Calculated properties

compound  case  method  remark  result
am-InGaZnO<sub>4</sub>  O atom (bonded to 2 Ga and 1 Zn at 1.85 to 1.93 Å), non-defective cell, melt-quench realization 5  HSE06 on r²SCAN geometries  such values missed their lab check; a learned potential made the glass  quadrupole coupling C_Q of ¹⁷O 5.97 MHz
O dangling bond (backed by three Hf) with added H near the interface of amorphous HfO2 on monolayer MoS2  distance from interface 1 into the amorphous HfO<sub>2</sub>: 2.0 Å  r²SCAN+rVV10  one site in one model; a lower structure may be missing; not checked against measurements  binding energy (positive if bound) relative to a free H atom (Fermi level at mid-gap of monolayer MoS2) 3.73 eV; binding energy (positive if bound) relative to a free H atom (Fermi level at the CBM of monolayer MoS2) 2.86 eV